Computed values

We ran r²SCAN+rVV10 on tetragonal (P4mm) BaTiO3(001) sandwiched between short-circuited Cr(001) electrodes (16 cation planes thick, ending in TiO2 below and BaO above, bcc Cr strained to fit the film, abrupt single-domain model, polarized away from the top interface, planes counted from the interface that the polarization points away from) (remark: not checked against measurements) and found that its polar cation–anion off-centring along the film normal in cation layer 13 is 0.11 angstrom, its polar cation–anion off-centring along the film normal in cation layer 14 is 0.12 angstrom, its polar cation–anion off-centring along the film normal in cation layer 15 is 0.10 angstrom and its polar cation–anion off-centring along the film normal in cation layer 16 is 0.08 angstrom.
When Au on Si's site next to interstitial Na in diamond cubic Si (Fd-3m) (charge +1, spin 1/2, about Cs symmetry, nucleus: Si with 4 Si at 2.35 to 2.44 Å and 1 Na at 2.79 Å, 4.55 Å from the atom with the most spin, mean of 2 alike) is calculated with HSE06 (remark: the ground state is unsure), the Voronoi spin population of the atom is 0.021 electrons, the PAW-sphere s spin population of the atom is 0.001 electrons, the atomic p spin population ρ_p (PAW sphere) is 0.009 electrons and the d-orbital spin population in the atom's PAW sphere is 0.001 electrons.
When the reaction Al(iPr-amd)(CH3)* → Al(CH3)* + iPr-amd* on Co(0001) (iPr-amd: N,N'-diisopropylacetamidinate) is calculated with harmonic transition-state theory on r²SCAN+rVV10//rev-vdW-DF2 (remark: the same calculation in rev-vdW-DF2 missed its lab check on barriers), the log10(k_1/s⁻¹), forward step, T = 200 °C is 5.8, the log10(k_1/s⁻¹), forward step, T = 300 °C is 6.9, the log10(k_1/s⁻¹), forward step, T = 400 °C is 7.7 and the log10 of the reverse rate coefficient in s⁻¹ per surface site at 300 °C, for unit coverages of the reacting species is 6.8.
We ran r²SCAN on r²SCAN+rVV10 geometries on a surface Si atom (bonded to 3 Co and Si, and to Hf of the adsorbate; level with the adsorbate-free surface's top heavy atom) beside intact adsorbed HfI4 on clean Si-Co-Si trilayer-terminated CoSi2(111) (adsorption density 0.91 nm⁻²) (remark: at best metastable, as a reacted form is lower) and found that its Si Bader charge (ground state) is 0.43 e and its QTAIM charge of Si in the presence of the core hole, including the hole's charge is -0.43 e.